{"formula": "amorphous HfO2 with 6.7 OH per nm²", "case": "trichloro(cyclopentadienyl)hafnium adsorbed on a full inhibitor layer of butanethiol (bound by BuSH + OH* → C4H9S* + H2O; 3.3 per nm²), 1.19 nm² cell", "xc": "transition-state theory on HSE06-D3(BJ)//r²SCAN+rVV10", "remark": "not checked against measurements; one patch of a glass that a learned potential made; with estimated vibrations", "Ea(molecular desorption, 250 °C) in the Arrhenius rate law [eV]": 1.52, "log10 k_des (k_des in s⁻¹) for desorption of the intact molecule at 150 °C": 0.8, "log10 k_des (k_des in s⁻¹) for desorption of the intact molecule at 250 °C": 4.3, "log10 k_des (k_des in s⁻¹) for desorption of the intact molecule at 350 °C": 6.6}